First-principles data

At the GGA-PBE level, the (110) surface of VW2Si6 in Immm (8.8 Å film) shows an E_vac − EF of 5.06 eV.
At the PBE+D3(BJ) level, a neutral Cd-site vacancy in CdCl2-type cadmium bromide in R-3m (36-site supercell) shows an avg. 1NN radial relaxation around the defect (+ outward, − inward) of 0.012 Å and a greatest distance moved by any host atom of 0.064 Å.
According to GGA-PBEsol, the (11-20) GaIn2Sb3 surface in P3m1 (4.5 Å slab) has an electron affinity χ of 3.83 eV.
At the GGA-PBEsol level, Ti-site Bi (site 2 of 2) in BST50 in R3m (12.5% Bi substitution) shows an a of 5.662 Å, a c-axis length of 13.93 Å, an avg. dopant–NN distance (6 neighbors) of 2.165 Å and a relative variation of the volume per atom of 4.417 %.